DFT results

## Pd adatom on Pd(1 ML)/Mo(110), pseudomorphic
PBEsol results
remark: the same calculation in r2SCAN+rVV10 missed its lab check on metal adatoms; the added element's arrangement is assumed
Ead, free-atom reference (negative for exothermic adsorption): -3.362 eV

## isolated Au adatom on clean β-Mo2N(001)
rev-vdW-DF2 results
remark: the same calculation in r2SCAN+rVV10 missed its lab check on metal adatoms
Ead, free-atom reference (negative for exothermic adsorption): -3.758 eV

## one ruthenium adatom on a 1×1 commensurate cobalt overlayer two atomic layers thick on Cu(111)
RPBE results
remark: the same calculation in r2SCAN+rVV10 missed its lab check on metal adatoms; the added element's arrangement is assumed
Ead, free-atom reference (negative for exothermic adsorption): -4.241 eV

## isolated molybdenum adatom on a two-layer pseudomorphic molybdenum film on the (110) surface of tungsten
r²SCAN+rVV10 results
remark: this method missed its lab check on metal adatoms; the added element's arrangement is assumed
Ead, free-atom reference (negative for exothermic adsorption): -4.788 eV

## single Cu adatom on the Ta_0.75Pt_0.25 top layer of Ta(110)
RPBE results
remark: the same calculation in r2SCAN+rVV10 missed its lab check on metal adatoms; the added element's arrangement is assumed
Ead, free-atom reference (negative for exothermic adsorption): -3.001 eV

## single Ru adatom on the Co_0.75Ta_0.25 top layer of Co(0001)
RPBE results
remark: the same calculation in r2SCAN+rVV10 missed its lab check on metal adatoms; the added element's arrangement is assumed
Ead, free-atom reference (negative for exothermic adsorption): -4.904 eV

## a single Ni adatom on one layer of pseudomorphic Ni on Ru(0001)
PBEsol results
remark: the same calculation in r2SCAN+rVV10 missed its lab check on metal adatoms; it's partly embedded in the top layer; the added element's arrangement is assumed
Ead, free-atom reference (negative for exothermic adsorption): -4.404 eV

## single Zn atom adsorbed on the bare (-111) surface of monoclinic ZrO2
rev-vdW-DF2 results
remark: the same calculation in r2SCAN+rVV10 missed its lab check on metal adatoms
Ead, free-atom reference (negative for exothermic adsorption): -0.239 eV

## a single Co adatom on Rh(111)
r²SCAN+rVV10 results
remark: this method missed its lab check on metal adatoms; the slab's magnetism may be an artefact
Ead, free-atom reference (negative for exothermic adsorption): -3.816 eV

## a single Ru adatom on Os(0001)
RPBE results
remark: the same calculation in r2SCAN+rVV10 missed its lab check on metal adatoms; functionals disagree on its spin
Ead, free-atom reference (negative for exothermic adsorption): -5.166 eV

## a single Au adatom on bare AlN(10-10)
rev-vdW-DF2 results
remark: the same calculation in r2SCAN+rVV10 missed its lab check on metal adatoms
Ead, free-atom reference (negative for exothermic adsorption): -2.142 eV

## single antimony adatom on a bare TiN(100) surface
rev-vdW-DF2 results
remark: not checked against measurements; the program warned about an electronic state
Ead, free-atom reference (negative for exothermic adsorption): -2.705 eV

## single zinc adatom on a bare GaN(10-10) surface
HSE06+D3(BJ)//r²SCAN+rVV10 results
remark: the same calculation in r2SCAN+rVV10 missed its lab check on metal adatoms
Ead, free-atom reference (negative for exothermic adsorption): -1.100 eV

## isolated W atom on a single WS2 layer
r²SCAN+rVV10 results
remark: this method missed its lab check on metal adatoms; the adatom is metastable, as it's lower once it enters or rearranges the surface
Ead, free-atom reference (negative for exothermic adsorption): -1.421 eV

## single Ir adatom on Ir(110)-(1×2), with missing rows
PBEsol results
remark: the same calculation in r2SCAN+rVV10 missed its lab check on metal adatoms
Ead, free-atom reference (negative for exothermic adsorption): -7.578 eV

## isolated Mn atom on a single WSe2 layer
rev-vdW-DF2 results
remark: the same calculation in r2SCAN+rVV10 missed its lab check on metal adatoms
Ead, free-atom reference (negative for exothermic adsorption): -0.453 eV